## N6 Zn1 [P2_1/c]
r2SCAN results
electronic permittivity by r2SCAN: 3.03

## Cu1 O2 Pd1 [Pmna], gap: own, wavelength: 365, period: 100, width: 30, height: 150
Meep, on r2SCAN results
wire-grid extinction ratio at 365 nm: 17.5 dB
wire-grid transmittance at 365 nm: 68 %